Calculated properties

transition-state theory on ωB97M-V//r2SCAN+rVV10 run on amorphous Si₃N₄ film surface with NH₂ and NH site densities of 4.3 and 4.3 nm⁻², respectively, reaction Zr(NMe2)4 → ZrC8H24N4* (in which the surface's N-Si bond parts; Zr(NMe2)4 = tetrakis(dimethylamido)zirconium), 1.16 nm² cell, gas at 10 Pa (remark: r2SCAN+rVV10 missed its lab check on sticking probabilities; its edge-sharing tetrahedra may be unusually reactive; one patch of a glass that a learned potential made; other bonds change too; the slab has a lower form; with estimated vibrations) finished: log10(net TOF / s⁻¹) at 150 °C, without competing reactions = -6.6, log10(net TOF / s⁻¹) at 250 °C, without competing reactions = -6.6, log10(net TOF / s⁻¹) at 350 °C, without competing reactions = -6.6, log10(net TOF / s⁻¹) at 450 °C, without competing reactions = -6.6
transition-state theory on r2SCAN+rVV10 run on Cu(111) (clean surface), reaction Hf(MeCp)2Me(OMe) → Hf(MeCp)2(OMe)* + Me* (Hf(MeCp)2Me(OMe) = methoxo(methyl)bis(methylcyclopentadienyl)hafnium) at a full inhibitor layer of ethanol (bound by EtOH → C2H5O* + ½ H2; 4.7 per nm²), 1.48 nm² cell, gas at 10 Pa (remark: not checked against measurements; a product has no bond to the surface, and might desorb; no saddle was found; the inhibitors move aside, over an unknown barrier; the product can fall back, so it assumes a further step that takes 1 s; the products lie above the transition state; with estimated vibrations) finished: log10(net TOF / s⁻¹) at 150 °C, without competing reactions = -23.2, log10(net TOF / s⁻¹) at 250 °C, without competing reactions = -21.7, log10(net TOF / s⁻¹) at 350 °C, without competing reactions = -20.7
transition-state theory on ωB97M-V//r2SCAN+rVV10 run on amorphous SiO₂ with 4.1 OH/nm², reaction [C5H9O2]* + HfCl4 → Cl* + [C5H9O2]HfCl3 at a full inhibitor layer of pivalic acid (bound by tBuCOOH + OH* → C5H9O2* + H2O; 2.8 per nm²), 1.45 nm² cell, gas at 10 Pa (remark: not checked against measurements; a higher saddle may lie on the way; one patch of a glass that a learned potential made; the slab has a lower form; with estimated vibrations) finished: log10(net TOF / s⁻¹) at 150 °C, without competing reactions = -3.3, log10(net TOF / s⁻¹) at 250 °C, without competing reactions = -1.1, log10(net TOF / s⁻¹) at 350 °C, without competing reactions = -1.0
transition-state theory on HSE06-D3(BJ)//r2SCAN+rVV10 run on clean amorphous HfO₂, reaction BuSH → SBu* + H* (by S-H scission; BuSH = butanethiol), 1.19 nm² cell, gas at 10 Pa (remark: r2SCAN+rVV10 missed its lab check on sticking probabilities; no saddle was found; one patch of a glass that a learned potential made; the product can fall back, so it assumes a further step that takes 1 s) finished: log10(net TOF / s⁻¹) at 150 °C, without competing reactions = 4.4, log10(net TOF / s⁻¹) at 250 °C, without competing reactions = 4.4, log10(net TOF / s⁻¹) at 350 °C, without competing reactions = 4.3, log10(net TOF / s⁻¹) at 450 °C, without competing reactions = 2.5
transition-state theory on HSE06-D3(BJ)//r2SCAN+rVV10 run on amorphous Al₂O₃ with 7.2 OH/nm², reaction O-H* + HfCp2Cl2 → O-Hf(C5H5)Cl2* + CpH (HfCp2Cl2 = dichlorobis(cyclopentadienyl)hafnium), 1.11 nm² cell, gas at 10 Pa (remark: r2SCAN+rVV10 missed its lab check on sticking probabilities; one patch of a glass that a learned potential made; the slab has a lower form; with estimated vibrations) finished: log10(net TOF / s⁻¹) at 150 °C, without competing reactions = 1.2, log10(net TOF / s⁻¹) at 250 °C, without competing reactions = 2.5, log10(net TOF / s⁻¹) at 350 °C, without competing reactions = 1.8, log10(net TOF / s⁻¹) at 450 °C, without competing reactions = 1.2
transition-state theory on rev-vdW-DF2//r2SCAN+rVV10 run on amorphous TiO₂ with 4.1 OH/nm², reaction C4H9S* + H2O → BuSH + OH* at a full inhibitor layer of butanethiol (bound by BuSH + OH* → C4H9S* + H2O; 2.7 per nm²), 1.46 nm² cell, gas at 10 Pa (remark: r2SCAN+rVV10 missed its lab check on layers' densities and losses; one patch of a glass that a learned potential made; the loss may only thin the layer) finished: log10(net TOF / s⁻¹) at 150 °C, without competing reactions = 3.0, log10(net TOF / s⁻¹) at 250 °C, without competing reactions = 2.6, log10(net TOF / s⁻¹) at 350 °C, without competing reactions = 2.4, log10(net TOF / s⁻¹) at 450 °C, without competing reactions = 2.2
transition-state theory on HSE06-D3(BJ)//r2SCAN+rVV10 run on amorphous Ta₂O₅ with 4.7 OH/nm², reaction O-H* + MoO2Cl2 → O-MoO2Cl* + HCl at a full inhibitor layer of butanethiol (bound by BuSH + OH* → C4H9S* + H2O; 3.1 per nm²), 1.27 nm² cell, gas at 10 Pa (remark: not checked against measurements; one patch of a glass that a learned potential made; the slab has a lower form; with estimated vibrations) finished: log10(net TOF / s⁻¹) at 250 °C, without competing reactions = -0.6, log10(net TOF / s⁻¹) at 400 °C, without competing reactions = -0.9, log10(net TOF / s⁻¹) at 550 °C, without competing reactions = -1.0
transition-state theory on HSE06-D3(BJ)//r2SCAN+rVV10 run on (110) face of silicon in which every outermost atom carries one hydrogen atom, reaction Si-H* + SiHCl3 → Si-SiCl3* + H2, 1.25 nm² cell, gas at 10 Pa (remark: r2SCAN+rVV10 missed its lab check on sticking probabilities; with estimated vibrations) finished: log10(net TOF / s⁻¹) at 150 °C, without competing reactions = -25.3, log10(net TOF / s⁻¹) at 250 °C, without competing reactions = -20.5, log10(net TOF / s⁻¹) at 350 °C, without competing reactions = -17.2, log10(net TOF / s⁻¹) at 450 °C, without competing reactions = -14.7
transition-state theory on r2SCAN+rVV10 run on W(110) (clean surface), reaction MoCl5 → MoCl5* (between the inhibitors) at a full inhibitor layer of 1-hexene (bound by BuCHCH2 → C6H11* + ½ H2; 3.4 per nm²), 1.48 nm² cell, gas at 10 Pa (remark: not checked against measurements; from a constrained structure, not a true saddle; the adsorbed precursor is ionized, so this holds only at about one per cell; the inhibitors move aside, over an unknown barrier; the top may be a constrained point on the way into the layer; with estimated vibrations) finished: log10(net TOF / s⁻¹) at 250 °C, without competing reactions = 4.1, log10(net TOF / s⁻¹) at 400 °C, without competing reactions = 4.1, log10(net TOF / s⁻¹) at 550 °C, without competing reactions = 4.0
transition-state theory on optB88-vdW//r2SCAN+rVV10 run on bare Ru(0001), reaction HfCp(NMe2)3 → C11H22HfN3* + H* (by C-H scission; HfCp(NMe2)3 = (cyclopentadienyl)tris(dimethylamido)hafnium) at a full inhibitor layer of ethanol (bound by EtOH → C2H5O* + ½ H2; 5.7 per nm²), less one molecule per cell,, 1.57 nm² cell, gas at 10 Pa (remark: not checked against measurements; an unconfirmed saddle; assumes that the H is carried off; the inhibitors move aside, over an unknown barrier; with estimated vibrations) finished: log10(net TOF / s⁻¹) at 150 °C, without competing reactions = -9.2, log10(net TOF / s⁻¹) at 250 °C, without competing reactions = -8.8, log10(net TOF / s⁻¹) at 350 °C, without competing reactions = -8.5
transition-state theory on r2SCAN+rVV10 run on pristine (100) surface of TiN, reaction WF6 → WF5* + F* at a full inhibitor layer of bis(dimethylamino)dimethylsilane (bound by SiMe2(NMe2)2 → SiC4H12N* + C2H6N*; 1.1 per nm²), 1.78 nm² cell, gas at 10 Pa (remark: not checked against measurements; with estimated vibrations) finished: log10(net TOF / s⁻¹) at 250 °C, without competing reactions = 4.1, log10(net TOF / s⁻¹) at 400 °C, without competing reactions = 4.1, log10(net TOF / s⁻¹) at 550 °C, without competing reactions = 4.0
transition-state theory on rev-vdW-DF2//r2SCAN+rVV10 run on Mo(110) (clean surface), reaction CHO2* → H* + CO2 at a full inhibitor layer of HCOOH (bound by HCOOH → CHO2* + ½ H2; 7.2 per nm²), 1.54 nm² cell (remark: r2SCAN+rVV10 missed its lab check on layers' densities and losses; a higher saddle may lie on the way) finished: log10(net TOF / s⁻¹) at 150 °C, without competing reactions = -2.9, log10(net TOF / s⁻¹) at 250 °C, without competing reactions = 0.6, log10(net TOF / s⁻¹) at 350 °C, without competing reactions = 2.8, log10(net TOF / s⁻¹) at 450 °C, without competing reactions = 4.3